crystal & symmetry & method & net magnetic moment μ [μB per atom] \\
\hline
HfAs & P213, No. 198 & DFT-r2SCAN & 0.00 \\
CuGeAsSe & R3m, No. 160 & r²SCAN+rVV10 & 0.00 \\
ordered Ba0.8Sr0.2O & R-3m, No. 166 & r²SCAN+rVV10 & 0.00 \\
MgTiF6 & R-3 & r²SCAN+rVV10 & 0.00 \\